DFT results

1. Ru(0001) with one hcp-bound O atom per four top-layer Ru atoms (2×2 periodicity), O atom (bonded to O, and to 2 Ru of the surface) of intact adsorbed O3, surface coverage 0.99 nm⁻²: r2SCAN+rVV10 (remark: at best metastable, as a reacted form is lower) oxygen–oxygen bond length 1.47 Å, length of the O-Ru bond to the substrate 2.09 Å, height above the topmost non-hydrogen atom of the adsorbate-free surface 0.6 Å
2. quartz (SiO2) in P3_221, #154, Ga atom occupying a Si lattice site adjacent to a P atom occupying a Si lattice site (GaSi–PSi), charge -1, spin 1/2, about C1 symmetry, nucleus: P with 4 O at 1.54 to 1.70 Å, part of the defect and with the most spin: HSE06 (remark: this charge is never the stable one) atomic spin population (Voronoi partitioning) 0.524 electrons, integrated s spin density inside the atomic PAW sphere 0.141 electrons, atomic p spin population ρp (PAW sphere) 0.178 electrons, d-orbital spin population in the atom's PAW sphere 0.038 electrons
3. wurtzite Al0.75Sc0.25N with silicon substituted on 6.25% of cation sites and a compensating cation-vacancy concentration of 2.08% of cation sites, single-domain (0001) epitaxial film, -2% biaxial strain, alloy modeled by one Al32Sc12Si3N48 SQS: r2SCAN+rVV10 (remark: not checked against measurements) stiffness coefficient C11 345 GPa, stiffness coefficient C12 164 GPa, stiffness coefficient C13 123 GPa, stiffness coefficient C33 290 GPa, stiffness coefficient C44 87 GPa
4. gaseous As(SH)2, name: bis(sulfanyl)arsenic: ωB97X-D3(BJ) Hirshfeld partial charge on arsenic 0.10 e, Hirshfeld charge per sulfanyl ligand -0.05 e, Hirshfeld spin population on the As atom 0.74, Hirshfeld spin population on each sulfanyl ligand 0.13
5. a 4-layer stack of MoS2 in AbA BcB CaC AcA stacking, sites lettered from the bottom, anions in capitals: LDA (remark: not checked against measurements) lattice constant set equal to that of the freestanding monolayer 3.120 Å, electrostatic potential offset between vacuum plateaus (top minus bottom) -167.1 mV, vertical electric polarisation P_2D (upwards taken as positive) -1.480 pC/m
6. gas-phase reaction Si(NMe2)4 + HF → SiF(NMe2)3 + HNMe2: transition-state theory on r2SCAN-D4//PBE0-D3(BJ) (remark: not checked against measurements; the barrier from the reactants' complex may be much higher) common logarithm of the pseudo-unimolecular rate constant in s⁻¹ at 200 °C with the co-reactant at 100 Pa -0.4, common logarithm of the pseudo-unimolecular rate constant in s⁻¹ at 300 °C with the co-reactant at 100 Pa 0.1, common logarithm of the pseudo-unimolecular rate constant in s⁻¹ at 400 °C with the co-reactant at 100 Pa 0.4
7. InGaZnO4 (amorphous), Zn atom (bonded to 3 O at 1.87 to 1.91 Å), no defects, quench #4: HSE06 on r2SCAN geometries (remark: such values missed their lab check; a learned potential made the glass) ⁶⁷Zn quadrupolar coupling constant C_Q 54.0 MHz
8. R3m InGaZnO4 with 11.1% of the Zn atoms replaced by Al (1.4×10²¹ cm⁻³), Ga and Zn ordered into separate layers, periodic impurities in the neutral charge state, lattice vectors from r2SCAN before doping, SOC off: r2SCAN (remark: the same calculation in HSE06 missed its lab check) theoretical carrier-induced bandgap shift at matched electron density (undoped host, uniform neutralising background) -0.002 eV, absorption-edge upshift ΔE (undoped host + jellium, same electron concentration n) 1.355 eV, m*_opt (undoped host + jellium, same electron concentration) 0.465 m_0, bare plasma energy of the jellium-doped host at the same electron density 2.01 eV
9. solid Al2(C12H22N2Si2)(Me)4 (C12H22N2Si2 has SMILES C[Si](C)(C)[N-]c1ccccc1[N-][Si](C)(C)C), molecular crystal, space group P2/c, Z = 2 in the primitive cell: rev-vdW-DF2 mean distance between bonded aluminum and carbon atoms 1.975 Å, mean distance between bonded aluminum and nitrogen atoms 2.015 Å, shortest H···H contact between neighboring molecules 2.26 Å, minimum intermolecular C–H distance 2.90 Å, minimum intermolecular Si–H distance 3.49 Å
10. amorphous In-Ga-Zn oxide (In:Ga:Zn = 4:2:3), Zn atom (bonded to 4 O at 1.91 to 2.00 Å) (the lower in coupling of 2 such), defect-free, quenched sample 3: HSE06 on r2SCAN geometries (remark: such values missed their lab check; a learned potential made the glass; the sign means little, as η is near 1) ⁶⁷Zn quadrupolar coupling constant C_Q 13.3 MHz
11. gas-phase ion-pair formation e⁻ + WEtF5 → WEtF4⁺ + F⁻ + e⁻: PBE0-D3(BJ)//ωB97X-D3(BJ) (remark: not checked against measurements) reaction threshold energy from thermochemistry at 0 K 9.11 eV
12. amorphous In-Ga-Zn-O (In:Ga:Zn = 1:1:4), Zn atom (bonded to 4 O; 2.58 Å from the defect) at interstitial H (charge +1; as a hydroxyl; nearest metals Ga at 2.4 Å, Zn at 2.6 Å, In at 2.6 Å, Ga at 3.1 Å and Ga at 3.5 Å): HSE06 on r2SCAN geometries (remark: such values missed their lab check; a learned potential made the glass) ⁶⁷Zn quadrupolar coupling constant C_Q -22.9 MHz
13. the Si adatom on Nb/Si-terminated C40 NbSi2(11-20), ideal cut, lowest-energy termination: PBEsol (remark: not checked against measurements; this ideal face wouldn't be stable in equilibrium) effective energy of formation at 300 °C with respect to the bulk stoichiometric crystal -0.32 eV
14. a free-standing (112) film of 8 cation layers cut from tetragonal (P42/nmc) HfO2, indexed on a 3.6 × 3.6 × 5.2 Å cell, with 3 × (O replaced by NH) on each face per 36 Å² cell: r2SCAN+rVV10 (remark: not checked against measurements) specific surface energy (mean of both faces, relative to the crystal and free NH3 and H2O at 0 K) 3.14 J/m^2, E_form referenced to monoclinic P21/c bulk and free molecular NH3 and H2O at 0 K 1017.9 meV per cation, polymorph energy of the bulk from which the slab was cut, measured from the monoclinic (P21/c) bulk 127.8 meV per cation, formation energy per NH replacing one O of the pristine slab, using NH3 and producing H2O (negative if favorable) 0.794 eV
15. buckled-dimer p(2×2) phase of the clean Si0.5Ge0.5 (100) face, B2H6 adsorbed, surface cell area 1.22 nm², p = 10 Pa: transition-state theory on HSE06-D3(BJ)//r2SCAN+rVV10 (remark: not checked against measurements; one random arrangement of the alloy) common logarithm of the fraction of sites occupied by the intact molecule at equilibrium at 250 °C, disregarding reactions -6.7
16. gas-phase dissociative electron attachment e⁻ + LaCp → La + Cp⁻: CCSD(T)//ωB97X-D3(BJ) (remark: not checked against measurements; a ground state's spin is unsure; spin-contaminated; an atom's spin-orbit lowering may be too small) reaction threshold energy from thermochemistry at 0 K 2.29 eV
17. Zn+Zr co-substituted rocksalt AlN (cation-site fractions: 8.33% Zn, 8.33% Zr), σ = 0, single SQS configuration, Al40Zn4Zr4N48: r2SCAN+rVV10 Bader charge of Al (average) 2.54 e, Bader charge of Zr (average) 2.37 e, Bader charge of Zn (average) 1.19 e, Bader charge of N (average) -2.41 e
18. CoSi2 in Fm-3m, #225, randomly distributed substitutional P on Si sites, concentration 18% on the silicon sublattice, 12.1 per 100 sites overall: LDA on PBEsol geometries DOS at EF 0.29 states/(eV atom)
19. reaction between surface-bound AlBr and H that leaves Al and HBr adsorbed on the (110) plane of tungsten: harmonic transition-state theory on r2SCAN+rVV10//rev-vdW-DF2 (remark: the same calculation in rev-vdW-DF2 missed its lab check on barriers; probably too high; no saddle, and the path may rise further) log10 of the forward rate constant in site⁻¹ s⁻¹ at 200 °C and unit coverages -12.1, log10 of the forward rate constant in site⁻¹ s⁻¹ at 300 °C and unit coverages -7.4, log10 of the forward rate constant in site⁻¹ s⁻¹ at 400 °C and unit coverages -4.1, log₁₀(k_−1/s⁻¹), reverse step, per site with θ = 1 for each reacting adsorbate, T = 300 °C 12.8
20. dissociation of adsorbed MoH into adsorbed Mo and H on Mo(110): r2SCAN+rVV10//rev-vdW-DF2 (remark: this method puts whole depositions too far uphill) reaction energy with each species adsorbed separately -0.17 eV
21. amorphous Ga-Zn mixed oxide with a molar Ga-to-Zn ratio of 1:5, O atom (bonded to 1 Ga and 3 Zn; 3.21 Å from the defect) at interstitial H (charge -1; as a hydroxyl; nearest metals Zn at 2.3 Å, Zn at 2.4 Å, Ga at 2.5 Å, Zn at 2.5 Å and Zn at 2.6 Å): LAK on r2SCAN geometries (remark: such values missed their lab check; a learned potential made the glass; it may ionize in a larger cell; metals trap two of the electrons, and in HSE06 such forms are almost never as stable as charge +1; includes a lasting rearrangement of the glass) NQCC C_Q for ¹⁷O 1.29 MHz
22. wurtzite ZnO in P63mc, Ru on Zn's site, charge +3, spin 1/2, about Cs symmetry, nucleus: Zn with 4 O at 1.96 to 2.08 Å, 3.42 Å from the atom with the most spin: r2SCAN on HSE06 geometries (remark: the isotropic part lacks core polarization) ⁶⁷Zn Fermi contact parameter a 4.94 MHz, axial component (A∥ − A_iso)/2 of the ⁶⁷Zn hyperfine tensor 1.09 MHz
23. reaction Rh(CH2CHCHCH2)(Cp)* → Rh(CH2CHCHCH)(Cp)* + H* on Rh(111): harmonic transition-state theory on r2SCAN+rVV10//rev-vdW-DF2 (remark: the same calculation in rev-vdW-DF2 missed its lab check on barriers; DFT didn't follow the whole path; the slab's lower magnetic state isn't used) log10(kf/s⁻¹) at 200 °C 8.3, log10(kf/s⁻¹) at 300 °C 9.0, log10(kf/s⁻¹) at 400 °C 9.6, log₁₀(k_−1/s⁻¹), reverse step, per site with θ = 1 for each reacting adsorbate, T = 300 °C 2.2, log10 of the fraction of gas-phase collisions with the surface that lead to reaction at 300 °C 0.0
24. amorphous Al2O3 with 7.2 OH per nm², reaction [C4H10O3Si]H* + MoO2Cl2 → [C4H10O3Si]MoO2Cl* + HCl at a full inhibitor layer of butyltrihydroxysilane (bound by Si(nBu)(OH)3 + OH* → SiC4H11O3* + H2O; 3.6 per nm²), less one molecule per cell,, 1.11 nm² cell: HSE06-D3(BJ)//r2SCAN+rVV10 (remark: not checked against measurements; an unconfirmed saddle; one patch of a glass that a learned potential made; the reference layer relaxed to a lower form; the slab has a lower form) TS energy relative to separated reactants -0.02 eV, activation barrier relative to the adsorbed state 1.05 eV
25. Ga-substituted polar orthorhombic Hf0.5Zr0.5O2 with Ga on 6.25% of cation sites and 1.56% of the O sites vacant to compensate it, uniform cation-plane-crossing switching path through Pbcm (oxygen crosses), (111) film, ε_biax = +2%, one quasirandom Hf15Zr15Ga2O63 cell: r2SCAN+rVV10 (remark: this method missed its lab check; real films switch at far lower fields) intrinsic switching field from the maximum slope of the energy path, forward 16.0 MV/cm, intrinsic coercive field for backward switching, from the steepest slope of the energy path 15.4 MV/cm
26. Mg-doped tetragonal (P42/nmc) HfO2 with Mg on 3.12% of cation sites and compensating vacancies on 1.56% of O sites, epitaxial constraint: polar phase (001), biaxial strain -2%, orientation of lowest energy for this phase, 1 SQS, Hf31MgO63: LDA (remark: the same calculation in r2SCAN+rVV10 missed its lab check; the cell is held, and may deform if free; functionals disagree widely) tr(ε^S)/3 (static, relative) 47.9, static εzz at fixed strain (z along both the film normal and the fourfold axis) 19.0, minimum principal static dielectric constant (clamped, constant strain) 18.9, intermediate principal static dielectric constant (strain-clamped) 52.3, highest principal static relative permittivity at constant strain 72.5
27. Si-H scission by H2O (aq., Si(GeH3)(SiH3)2-H cluster for SiGe), associative pathway in pure water, 3 extra explicit H2O: LC-ωPBE-D3(BJ)/SMD//B3LYP-D4 (remark: this method missed its lab check; in ωB97M-V/SMD it lies below a neighboring minimum, so is no barrier from that side) G(TS1) − ΣG(isolated reactants) at 25 °C (Si–O bond formation and 2 H transfers) 118.4 kJ/mol
28. amorphous In-Ga-Zn-O (In:Ga:Zn = 2:1:1), 36 In atoms, no defects, quench #6: r2SCAN with semicore states (remark: such values missed their lab check, which had only other elements; a learned potential made the glass) average absolute nuclear quadrupole coupling constant C_Q of ¹¹⁵In across all sites 223 MHz, magnitude of the ¹¹⁵In quadrupole coupling constant C_Q averaged over the 14 atoms with 5 O nearest neighbors 234 MHz, magnitude of the ¹¹⁵In quadrupole coupling constant C_Q averaged over the 21 atoms with 6 O nearest neighbors 221 MHz
29. wurtzite InN in P63mc, F on N's site, with chemical potentials relative to the elements of -3.76 eV for F and -0.2 eV for N: r2SCAN with HSE06 band edges (remark: an unsure finite-size correction; not checked against measurements) defect formation energy of the +2 charge state for EF at the valence band edge -1.82 eV, energy of defect formation with the Fermi level at the gap centre -1.14 eV
30. gaseous CF3Cl⁻, doublet, much stretched, anion of: chlorotrifluoromethane: ωB97X-D3(BJ) Hirshfeld partial charge on carbon 0.08 e, per-atom F Hirshfeld charge -0.14 e, Hirshfeld partial charge on chlorine -0.67 e, Hirshfeld spin population on the C atom 0.53, per-atom F Hirshfeld spin population 0.06, Hirshfeld spin population on the Cl atom 0.27
31. [Ni(C7H5O2)(H2O)5]+ in water, octahedral, triplet, ligand bound by 1 carboxyl O; ligand, in any protonation state: benzoate: ωB97M-V/SMD//B3LYP-D4 with no outer waters IAO charge on Ni 1.40 e, intrinsic atomic orbital charge on the benzoate ligand -0.74 e, average IAO charge per water ligand 0.07 e, IAO charge on the most positive H 0.434 e, net spin population (α − β) on Ni 1.78
32. graphite(0001), one impact of a neutral 36 eV Ar atom, incident along the normal, on a line that passes 0.08 Å from C at the top and 1.36 Å from C at the top, slab at 0 K, at the moment of the greatest force on the projectile: PBEsol on r2SCAN geometries (remark: not checked against measurements; one trajectory, not a mean) potential energy V (zero for the slab at rest with the projectile far away) 17.21 eV